Simulation summary

formula  space group  case  functional  remark  result
BeRbCl₃  Cmc2₁  -  TASK  -  direction-averaged hole mass m_h (harmonic mean) 2.397 m₀
Sn₂Pb₃SeTe₄  Imm2  -  GGA-PBEsol  doubtful: the gap is so narrow that the bands may be inverted  direction-averaged hole mass m_h (harmonic mean) 0.085 m₀
Fe4Sb4SeS3  P1  -  GGA-PBEsol  doubtful  direction-averaged hole mass m_h (harmonic mean) 0.987 m₀
TaInOBr₄  C2  -  rVV10  -  direction-averaged hole mass m_h (harmonic mean) 0.474 m₀; arithmetic mean of the Voigt and Reuss shear moduli 15.73 GPa; Young's modulus (Voigt–Reuss–Hill average) 39.40 GPa; ν_H 0.253
ordered Cd₀.₂Zn₀.₈S₀.₆Te₀.₄  Imm2  -  EV93  -  direction-averaged hole mass m_h (harmonic mean) 0.579 m₀
half-Heusler PdZrGe  -  -  r²SCAN  -  direction-averaged hole mass m_h (harmonic mean) 0.469 m₀
InRhNbLi  F4̄3m  -  r2SCAN+SOC  doubtful  direction-averaged hole mass m_h (harmonic mean) 0.327 m₀
CdFrP  P4/nmm  -  mBEEF  -  direction-averaged hole mass m_h (harmonic mean) 0.606 m₀
CuAg3Al4O8  R-3m  -  LDA  -  direction-averaged hole mass m_h (harmonic mean) 0.934 m₀
As₂O₃  C2  isolated sheet, 1 monolayer  rVV10  -  direction-averaged hole mass m_h (harmonic mean) 1.361 m₀
Zn₂SrRb₂Se₄  C2/m  -  r²SCAN  -  direction-averaged hole mass m_h (harmonic mean) 0.845 m₀
Sc7Ga5Ge6O30  P1  -  GGA-PBEsol  doubtful  direction-averaged hole mass m_h (harmonic mean) 3.291 m₀
Pd₃Fr₂Te₄  Fmmm  -  GGA-PBEsol  -  direction-averaged hole mass m_h (harmonic mean) 0.696 m₀; arithmetic mean of the Voigt and Reuss shear moduli 7.61 GPa; Young's modulus (Voigt–Reuss–Hill average) 19.90 GPa; ν_H 0.307; speed of sound (longitudinal, polycrystalline) 1.967 km/s
ordered Ge₀.₅Si₀.₅O₂  Cc  -  GGA-PBEsol  doubtful  direction-averaged hole mass m_h (harmonic mean) 7.115 m₀
Zn₇Mg₅Ge₆O₂₄  P1  -  r²SCAN  doubtful  direction-averaged hole mass m_h (harmonic mean) 4.426 m₀
HfZr2SnO8  P-42m  -  GGA-PBEsol  doubtful: two programs disagree under PBEsol  direction-averaged hole mass m_h (harmonic mean) 2.902 m₀
La3CuO6  P2/m  -  EV93  -  direction-averaged hole mass m_h (harmonic mean) 2.707 m₀
HgCaO₂  P6₃/mmc  -  r2SCAN+D3(BJ)-ATM  -  direction-averaged hole mass m_h (harmonic mean) 1.214 m₀
V₇TiO₁₆  P1  -  HSE12s  doubtful  direction-averaged hole mass m_h (harmonic mean) 3.130 m₀
GaAl2Te3  C2/m  -  r2SCAN+D3(BJ)  -  direction-averaged hole mass m_h (harmonic mean) 0.488 m₀
Al₂AgCuSTe₃  P1  -  GGA-PBEsol  -  direction-averaged hole mass m_h (harmonic mean) 0.282 m₀; arithmetic mean of the Voigt and Reuss shear moduli 22.34 GPa; Young's modulus (Voigt–Reuss–Hill average) 59.52 GPa; highest Γ-point phonon frequency of the simulation cell 389.1 cm⁻¹; mixing energy relative to Cu₂Al₂STe₃ and Ag₂Al₂STe₃ in the C2 structure 5.440 meV per atom; ν_H 0.332
Co3RhTe4Br4  R3m  -  rVV10  doubtful  direction-averaged hole mass m_h (harmonic mean) 1.453 m₀
Ga₂RaBr₆  R3  -  r2SCAN+D3(BJ)+SOC  doubtful  direction-averaged hole mass m_h (harmonic mean) 2.377 m₀
Lu2S3O  Cm  -  HSE  -  direction-averaged hole mass m_h (harmonic mean) 0.980 m₀; arithmetic mean of the Voigt and Reuss shear moduli 33.82 GPa; Young's modulus (Voigt–Reuss–Hill average) 88.91 GPa; mixing energy relative to LuO₂ and LuS₂ in the C2/m structure 110.3 meV per atom; ν_H 0.315; speed of sound (longitudinal, polycrystalline) 4.420 km/s
InLaCa₂Se₄  P2/m  -  HSE  -  direction-averaged hole mass m_h (harmonic mean) 0.475 m₀
HfAg₂BaSe₄  I222  -  LDA  -  direction-averaged hole mass m_h (harmonic mean) 0.324 m₀
Mg2Pb3Se3S2  Imm2  -  r²SCAN  -  direction-averaged hole mass m_h (harmonic mean) 0.303 m₀; median energy of optical transitions 3.718 eV
ZnMoF6  C2/m  -  HLE17  doubtful  direction-averaged hole mass m_h (harmonic mean) 8.739 m₀
In3GaSe3S  Pm  -  r2SCAN+D3(BJ)  -  direction-averaged hole mass m_h (harmonic mean) 0.285 m₀
ordered Cu₂Si₀.₅Ge₀.₅S₃  P1  -  GGA-PBEsol  -  direction-averaged hole mass m_h (harmonic mean) 0.366 m₀; mixing energy relative to Cu₂SiS₃ and Cu₂GeS₃ in the Cc structure 0.581 meV per atom
CdPb₂Se₃  P3̄m1  -  vdW-DF-C09  -  direction-averaged hole mass m_h (harmonic mean) 0.360 m₀
ZnGa2SiAs4  I-42m  -  TASK  -  direction-averaged hole mass m_h (harmonic mean) 0.231 m₀